Ni5GaAl2 (space group Cmmm) / DFT (r2SCAN) / shear modulus G 83.5 GPa / E 218 GPa / Poisson's ratio 0.31 / ρ$_{calc}$ 7.61 g/cc / bulk modulus (K) 189 GPa / universal anisotropy 1.1
Mg$_{2}$(Se$_{2}$O$_{5}$)(SeO$_{3}$) (space group #2) / DFT (r2SCAN) / formation energy -1.51 eV atom⁻¹
La$_{7}$Rh$_{2}$Te$_{2}$ (space group #8) / DFT (r2SCAN) / theoretical electronic band gap E$_{g}$ with SOC included 0.00 eV
ZrPdZn11 (space group C2/m) / DFT (r2SCAN) / mean atoms-in-molecules (AIM) charge on Zr 1.48 e / mean atoms-in-molecules (AIM) charge on Pd -0.86 e / mean atoms-in-molecules (AIM) charge on Zn -0.06 e